Simulation summary

According to DFT-PBE, tetragonal TiNiSi2 [P4/mmm] has a density of states within about 0.2 eV of the Fermi level of 0.478 states/eV per atom and a mean Fermi velocity of 4.082 10⁵ m/s.

According to PET-OMat-S+D3(BJ) (machine-learned potential), NaCl-type rubidium bromide has an energy of formation of -2.00 eV per atom. Experimentally, it has a formation enthalpy of -394.6 kJ/mol (cubic, 298 K).

According to DFT-r2SCAN, cubic Y4Sb2Te3 [P-43m] (at 8 GPa) has a calculated band gap of 0.00 eV.

According to DFT-PBE, orthorhombic TiW3Si8 [Immm] (remark: doubtful: the average over energy may be far from the value at the Fermi level itself, and can even change the other way) has a density of states within about 0.4 eV of the Fermi level of 0.264 states/eV per atom.

At the PET-MAD-S 1.6 (machine-learned potential) level, monoclinic Ga4N3F3 [C2] shows a volume of 10.7 Å³ per atom.

According to DFT-PBEsol, tetragonal Fe5Pt2Ni3 [P4/mmm] (+1% biaxial strain in the (001) plane, other dimensions held) has a net moment of 1.62 μB per atom.

At the vdW-DF level, Co3TlN [Pm-3m] (spins alternating (111) planes) shows a density of states within about 0.4 eV of the Fermi level of 1.199 states/eV per atom, a largest spin moment on one atom of 0.760 μB and an energy relative to the ferromagnetic start of 48.77 meV per Co atom.

According to DFT-PBE, orthorhombic K2NaGaP2 [Ibam] (-1.5% uniaxial strain along [010]) has an energy relative to the unstrained cell of 0.635 meV/atom and a uniaxial stress, positive in tension of -0.473 GPa.